Computed values

r²SCAN predicts that HfVAl6 (space group P4/mmm, No. 123) has a states at Fermi level with spin-orbit coupling of 0.26 per eV per atom and a cohesive energy with spin-orbit coupling of 4.39 eV/atom.
r²SCAN gives MgPt3Ga2 (space group P6/mmm) a states at Fermi level with spin-orbit coupling of 0.22 per eV per atom.
r²SCAN gives BaPdPtAs2 (space group I4/mmm, No. 139) a states at Fermi level with spin-orbit coupling of 0.37 per eV per atom.
r²SCAN predicts that CuPtCrO6 (space group P-31c, No. 163) has a states at Fermi level with spin-orbit coupling of 0.39 per eV per atom and a cohesive energy with spin-orbit coupling of 4.29 eV/atom.
r²SCAN predicts that Tl3Mn3VS8 (space group R-3m, No. 166) has a states at Fermi level with spin-orbit coupling of 0.37 per eV per atom.
r²SCAN gives LaPtIn5 (space group P4/mmm) a states at Fermi level with spin-orbit coupling of 0.40 per eV per atom.
r²SCAN+U gives MnTeO4 (space group Cmmm, No. 65) a states at Fermi level with spin-orbit coupling of 0.14 per eV per atom.
r²SCAN gives Ti11Au4Zn9 (space group Cmmm, No. 65) a states at Fermi level with spin-orbit coupling of 0.49 per eV per atom.
r²SCAN predicts that Ca2Au4Zn5 (space group Fmmm, No. 69) has a states at Fermi level with spin-orbit coupling of 0.44 per eV per atom.
r²SCAN gives Ca3AuZn2 (space group P4/mmm) a states at Fermi level with spin-orbit coupling of 0.60 per eV per atom.
r²SCAN predicts that HfMo2 (space group P63/mmc, No. 194) has a states at Fermi level with spin-orbit coupling of 0.54 per eV per atom.
r²SCAN predicts that YMgPt2 (space group P4/mmm) has a states at Fermi level with spin-orbit coupling of 0.38 per eV per atom and a cohesive energy with spin-orbit coupling of 5.05 eV/atom.
r²SCAN predicts that NiPt2Si4 (space group R-3m, No. 166) has a states at Fermi level with spin-orbit coupling of 0.31 per eV per atom and a cohesive energy with spin-orbit coupling of 5.24 eV/atom.
r²SCAN predicts that Hf2ReRh (space group Fm-3m, No. 225) has a states at Fermi level with spin-orbit coupling of 0.20 per eV per atom.
r²SCAN predicts that Hf2InC (hafnium indium carbide) (space group R3m, No. 160) has a states at Fermi level with spin-orbit coupling of 0.22 per eV per atom.
r²SCAN+rVV10 gives La3SbAs (space group Pnma, No. 62) a states at Fermi level with spin-orbit coupling of 0.42 per eV per atom.